Computed values

| crystal | symmetry | functional | absorption cross section per unit volume of a small sphere in water from 400 to 700 nm [μm²/μm³] | absorption cross section per unit volume of a small sphere in water from 700 to 1350 nm [μm²/μm³] |
|---|---|---|---|---|
| tetragonal Ir₂HfScLa | I4̄m2 | r²SCAN | 15 | 5.7 |
| orthorhombic CuY₄Ge₈ | Pmm2 | r²SCAN | 16 | 5.3 |
| orthorhombic Ni₂Y₅Te₂ | Cmcm | r2SCAN+rVV10 | 19 | 8.0 |
| tetragonal Fe₄ZrP₂ | P4₂/mnm | r²SCAN | 15 | 5.4 |
| monoclinic Rh₂Sr₂Ge | C2/c | r²SCAN | 20 | 5.0 |
| monoclinic Nb₄Ta₅Ti | C2/m | r²SCAN | 17 | 3.7 |
| monoclinic Zn₉Pd₃Ba | C2/m | r²SCAN | 21 | 3.7 |
| orthorhombic AgPdHf | Cmcm | r²SCAN | 13 | 7.4 |
| orthorhombic IrFe₃ | Immm | r²SCAN | 13 | 4.8 |
| Nb4SnC2Bi | P-6m2 | r²SCAN | 15 | 4.6 |
| hexagonal AuMgY | P6̄2m | r²SCAN | 23 | 6.0 |
| monoclinic Cu₅Ni | C2/m | r²SCAN | 20 | 4.2 |
| CaAu5Ga2 | Immm | r²SCAN | 24 | 3.4 |
| Pd2Pt3Sb2 | C2/m | r²SCAN | 18 | 4.6 |
| Y4SiTeSe2 | P2/m | r2SCAN+rVV10 | 18 | 15 |
| tetragonal Pt₄Pd₅ | I4/mmm | r²SCAN | 13 | 1.8 |